Calculated properties

According to ωB97M-V with measured sublimation enthalpies and rev-vdW-DF2's formation energy of the solid, the reaction Ru(C6H6)(chd)(g) + Al(CH3)3(g) → RuAl(s) + 37/18 C6H6(g) + 8/3 CH4(g) (chd: 1,3-cyclohexadiene) (remark: this method missed its lab check) has a ΔH_r at 298 K of -4.02 eV.

At the r2SCAN with a full core hole level, an O atom (neighbours Ga at 1.87 Å (which has 4 O), Zn at 2.13 Å (5 O), Ga at 2.19 Å (5 O), In at 2.26 Å (6 O); 2.6 Å from the defect) at an O vacancy (charge +2; the missing O was bonded to 1 In and 2 Ga; nearest metals In at 2.2 Å, Ga at 2.4 Å, Ga at 2.8 Å, Ga at 2.9 Å and Zn at 3.0 Å) in amorphous mixed oxide of indium, gallium and zinc in the atomic proportions 1:3:2 (1 eV broadening, energy scale calibrated to ZnO's measured peak) (remark: not checked against measurements; a learned potential made the glass) shows an O K-edge XAS peak cross-section (1st of 5 peaks) of 1.26 Mb, a cross section at the 2nd of 5 maxima in the O K-edge NEXAFS of 0.56 Mb, an O K-edge XANES intensity at the top of peak 3 of 5 (as a cross section) of 0.77 Mb, an oxygen K-edge X-ray absorption cross section at peak 4 of 5 of 0.66 Mb and an oxygen K-edge X-ray absorption cross section at peak 5 of 5 of 0.39 Mb.